Simulation summary

| Formula | Theory | Remark | Result |
|---|---|---|---|
| one Cl₂ molecule on a freestanding h-BN monolayer with one hydrogen-passivated nanopore (a six-atom hexagon removed, 6 rim atoms, one H per rim atom) | rev-vdW-DF2 on r²SCAN+rVV10 geometries | r2SCAN+rVV10 missed its lab check on the few such cases measured; bonds of the sheet break open; the molecule pulls one of the sheet's atoms from its place; HCl comes free of the sheet; one such state, which may not be the lowest | energy relative to the free gas (dissociated) -2.46 eV |
| one HF molecule on free-standing graphene with a divacancy | RPBE-D3(0) on r²SCAN+rVV10 geometries | r2SCAN+rVV10 missed its lab check on the few such cases measured; bonds of the sheet break open; one such state, which may not be the lowest | energy relative to the free gas (dissociated and chemisorbed) -0.78 eV |